Calculated properties

- In<sub>5</sub>Pd in Pmma, no. 51: r²SCAN hyperbolic bandwidth 0.00 eV, ⟨ε<sub>2</sub>^inter⟩ (800–2500 nm) 84
- Sr2Au3GaAl4 in P-4m2: r²SCAN compression modulus 79 GPa
- F<sub>6</sub>InLiSi in P312, no. 149: r²SCAN m<sub>e</sub>* 0.88 m_e
- NbMn2Pd9 in P4/mmm: r²SCAN ρλ product along the least favorable axis 34.0 ×10⁻¹⁶ Ω m²
- Br<sub>5</sub>CeLa in P2<sub>1</sub>/m, no. 11: r2SCAN+U m<sub>e</sub>* 47.00 m_e
- NiPt2Sn4 in C2/m: r²SCAN ε<sub>2</sub>^inter(3 eV) 17, ε<sub>2</sub>^inter(5 eV) 6.5
- Br<sub>8</sub>Cd<sub>2</sub>Cs<sub>3</sub>Rb in P-3m1, no. 164: HSE calculated bandgap energy 4.68 eV
- TiNb2Sn in P4/mmm: r²SCAN V<sub>zz</sub>(Ti) -6.36 ×10²¹ V/m², electric field gradient asymmetry η at the titanium nucleus 0.00, Ti quadrupolar coupling constant C<sub>Q</sub> (absolute value) 38.0 MHz, Ti NQR frequency ν<sub>NQR</sub> (highest line) 8.13 MHz, V<sub>zz</sub>(Nb) -5.17 ×10²¹ V/m², electric field gradient asymmetry η at the niobium nucleus 0.89